formula  case  functional  remark  ⁶⁷Zn quadrupolar coupling constant C_Q [MHz]  quadrupole asymmetry parameter η
InGaZnO4 in a low-density amorphous state at 4.75 g/cm³  Zn atom (bonded to 4 O at 1.89 to 2.12 Å), non-defective cell, melt-quench realization 1  r²SCAN  such values missed their lab check; a learned potential made the glass  24.1  0.66